Calculations on MoCl5 adsorbed on a full inhibitor layer of imidazole (bound by imidazole → C3H3N2* + ½ H2; 3.9 per nm²), less one molecule per cell, on pristine (100) surface of TiN (1.78 nm² cell, gas at 10 Pa) with transition-state theory on optB88-vdW//r2SCAN+rVV10 (remark: not checked against measurements; the inhibitors move aside, over an unknown barrier; with estimated vibrations) yield a log10 of the equilibrium fractional coverage by the intact molecule at 400 °C, ignoring reactions of 0.0.
Calculations on bis(N,N'-diisopropylacetamidinato)cobalt adsorbed on a full inhibitor layer of (dimethylamino)trimethylsilane (bound by SiMe3(NMe2) + H* → SiC3H9* + C2H7N; 2.8 per nm²), less one molecule per cell, on amorphous SiO2 with 4.1 OH/nm² (1.45 nm² cell, gas at 10 Pa) with transition-state theory on ωB97M-V//r2SCAN+rVV10 (remark: not checked against measurements; one patch of a glass that a learned potential made; the slab has a lower form; with estimated vibrations) yield a log10 of the equilibrium fractional coverage by the intact molecule at 250 °C, ignoring reactions of -8.0.
Calculations on (cyclopentadienyl)tris(dimethylamido)hafnium adsorbed on a full inhibitor layer of benzotriazole (bound by benzotriazole + OH* → C6H4N3* + H2O; 4.2 per nm²) on amorphous HfO2 with 6.7 OH per nm² (1.19 nm² cell, gas at 10 Pa) with transition-state theory on optB88-vdW//r2SCAN+rVV10 (remark: not checked against measurements; one patch of a glass that a learned potential made; with estimated vibrations) yield a log10 of the equilibrium fractional coverage by the intact molecule at 250 °C, ignoring reactions of -4.7.
Calculations on triisobutylaluminium adsorbed on a full inhibitor layer of (dimethylamino)trimethylsilane (bound by SiMe3(NMe2) → SiC5H14N* + ½ H2; 2.0 per nm²) on pristine W(110) (1.48 nm² cell, gas at 10 Pa) with transition-state theory on optB88-vdW//r2SCAN+rVV10 (remark: not checked against measurements; with estimated vibrations) yield a log10 of the equilibrium fractional coverage by the intact molecule at 250 °C, ignoring reactions of -6.2.
Calculations on H2 adsorbed on a full inhibitor layer of thiophene (bound by thiophene → C4H3S* + ½ H2; 4.7 per nm²) on pristine Cu(111) (1.48 nm² cell, gas at 10 Pa) with transition-state theory on r2SCAN+rVV10 (remark: this method missed its lab check on layers' densities and losses) yield a log10 of the equilibrium fractional coverage by the intact molecule at 250 °C, ignoring reactions of -7.5.